Computed values

Compound  Space group  Case  Functional  Remark  Result  measured
stannite CdCu2SiTe4  -  +3% biaxial strain in the (110) plane  r2SCAN  -  lowest zone-center optical phonon frequency (negative if imaginary) 46.03 cm^-1  -
HgCu2SiSeTe3  Cm  -3.6% uniaxial strain along [100], other dimensions held  PET-OMAD-S (machine-learned potential)  -  lowest zone-center optical phonon frequency (negative if imaginary) 28.53 cm^-1  -
tetragonal KN3  I4/mcm  -1% uniaxial strain along [100]  PBEsol  -  lowest zone-center optical phonon frequency (negative if imaginary) 93.84 cm^-1; relative permittivity ε_r (electronic contribution, averaged over directions) 2.609; zero-frequency electronic refractive index (directional average) 1.615  unstrained KN3 (I4/mcm): electronic permittivity 2.3
Hf2OSe  P6_3/mmc  -  SevenNet-0 (machine-learned potential)  doubtful: it relaxed to a cell whose proportions differ from the given one's by over 8%  lowest zone-center optical phonon frequency (negative if imaginary) 49.91 cm^-1  -